First-principles data

crystal, case, functional, remark, result
a-HfO2 with a surface OH coverage of 6.7 per nm², "reaction [C4H7O2]* + HfCl4 → Cl* + [C4H7O2]HfCl3* at a full inhibitor layer of butanoic acid (bound by nPrCOOH + OH* → C4H7O2* + H2O; 5.0 per nm²), 1.19 nm² cell", rev-vdW-DF2//r²SCAN+rVV10, not checked against measurements; a higher saddle may lie on the way; an unconfirmed saddle; one patch of a glass that a learned potential made, transition-state energy relative to the separated reactants 0.37 eV; surface reaction barrier starting from the adsorbed state 0.78 eV
TiN(100) (clean surface), "reaction [C6H6N]* + Mo(MeCp)(CO)2(NO) → [C6H6N]Mo(MeCp)(CO)(NO)* + CO (Mo(MeCp)(CO)2(NO) = dicarbonyl(methylcyclopentadienyl)(nitrosyl)molybdenum) at a full inhibitor layer of aniline (bound by aniline → C6H6N* + ½ H2; 4.5 per nm²), 1.78 nm² cell, gas at 10 Pa", transition-state theory on optB88-vdW//r²SCAN+rVV10, "not checked against measurements; from a constrained structure, not a true saddle; its electronic state is in doubt; the final products' energy is unknown; with estimated vibrations", "log10 of the net turnover frequency in s⁻¹ at 150 °C, neglecting competing reactions -47.2; log10 of the net turnover frequency in s⁻¹ at 250 °C, neglecting competing reactions -38.8; log10 of the net turnover frequency in s⁻¹ at 350 °C, neglecting competing reactions -33.1"